{"compound": "interstitial C at the coincidence interface of B20 CoSi(001) with Ta-terminated WC-type TaN(0001)", "system": "most stable site, one solute atom per 1.54 nm², matched at 8:21 surface cells, rotated by 0°, TaN strained by -0.5% and -1.5%", "method": "r2SCAN", "remark": "an idealized interface, with no sites tried inside the TaN; the host has moments that may be an artifact; the interface was relaxed in a higher electronic state", "nearest Co neighbor distance of the C solute [Å]": 1.89, "nearest Si neighbor distance of the C solute [Å]": 2.00, "nearest Ta neighbor distance of the C solute [Å]": 2.09, "q_Bader of the C solute [e]": -1.66, "Hirshfeld-projected local moment on the C impurity atom [μB]": 0.00, "site volume of the C solute from Voronoi tessellation [Å3]": 9.1}
{"compound": "interstitial C at the Si-terminated CoSi2(111)/Ta-terminated WC-type TaN(0001) coincidence interface", "system": "most stable site, one solute atom per 0.86 nm², matched at 7:12 surface cells, rotated by 10.9°, TaN strained by -2.2% and -2.2%", "method": "r2SCAN", "remark": "an idealized interface, with no sites tried inside the TaN", "nearest Co neighbor distance of the C solute [Å]": 1.84, "nearest Si neighbor distance of the C solute [Å]": 1.84, "nearest Ta neighbor distance of the C solute [Å]": 2.00, "q_Bader of the C solute [e]": -1.98, "site volume of the C solute from Voronoi tessellation [Å3]": 10.5}